Simulation summary

At the LDA level, Ge3Sc5 (No. 193) (+3% biaxial strain in the (0001) plane, other dimensions held) (remark: doubtful: the average over energy may be far from the value at the Fermi level itself, and can even change the other way) shows a density of states within about 0.4 eV of the Fermi level of 0.796 states/eV per atom. At the MS1 level, Pb7Si2Sn7 (No. 156) shows a density of states within about 0.4 eV of the Fermi level of 0.217 states/eV per atom.